DFT results

TM predicts that intermetallic ScCdAg$_{2}$ (P4mm, no. 99) has a heat of formation of -0.15 eV per atom. DFT-PBEsol gives PbGeTeO$_{6}$ (P312, no. 149) a heat of formation of -1.38 eV per atom. SevenNet-l3i5 (machine-learned potential) gives Na3Br2Cl (Cmcm) a heat of formation of -1.69 eV per atom. PET-OMAD-S (machine-learned potential) predicts that Hf3TiN4 (Pmm2) has a heat of formation of -1.88 eV per atom. optB88-vdW predicts that intermetallic HfTiZn (P4/nmm, no. 129) has a heat of formation of -0.02 eV per atom. optB86b-vdW predicts that PbNbP$_{2}$O$_{8}$ (C2/m, no. 12) (remark: doubtful: it includes the strain energy of another functional's geometry) has a heat of formation of -2.28 eV per atom. PET-OMat-S (machine-learned potential) predicts that Hf2TaMo3 (P4mm) has a heat of formation of -0.08 eV per atom. r²SCAN+D4 predicts that Li2Tl2SSe3 (C2) (remark: doubtful: it includes the strain energy of another functional's geometry) has a heat of formation of -0.75 eV per atom.